Computed values

Formula & Space group & System & Functional & Remark & Result \\
\hline
Ta$_5$W$_4$Al & P4/mmm & (110) slab, thickness t = 6.9 Å & r2SCAN+SOC & doubtful & electronic density of states near the Fermi level (within about 0.2 eV) 0.860 states/eV per atom \\
TiNbMo$_6$ & Amm2 & neutral vacancy on the molybdenum sublattice (V$_{Mo}$) (site 1 of 4), 32-atom supercell, elemental reference states & PET-MAD-S 1.6 (machine-learned potential) & - & E$_{form}$ 4.28 eV \\
Hf$_2$ZrS$_4$Te$_2$ & C2/m & 2D sheet, 2L & HSE06+D3 & - & cleaving energy 0.24 J/m2 \\
ordered Cs$_{0.5}$Rb$_{0.5}$S & Imm2 & - & DFT-PBEsol & - & atomic volume 38.7 A^3/atom \\
Ta$_2$Co & I4/mcm & cadmium replacing tantalum (Cd$_{Ta}$), 1 out of 16 & DFT-PBEsol & - & ΔE$_{sub}$ 1.52 eV \\
Au$_4$Ag & C2/m & - & DFT-PBEsol & - & K$_0$ 163 GPa \\
Li$_2$CrO$_2$F & P-3m1 & neutral vacancy on the fluorine sublattice (V$_{F}$), 24 atoms/cell & N12 & not the ground state & total spin magnetic moment of the cell 11 μB; largest local spin magnetic moment μ$_{spin}$ 2.603 μB \\
CrPt$_{12}$Pd$_3$ & P4/mmm & iron replacing platinum (Fe$_{Pt}$) (site 2 of 5), 8.33% Fe-doped & DFT-r2SCAN & - & unit-cell parameter a 3.909 Å; length of lattice vector c 15.63 Å; mean dopant–neighbour distance over the 12 closest atoms 2.728 Å; change in average atomic volume -0.974 % \\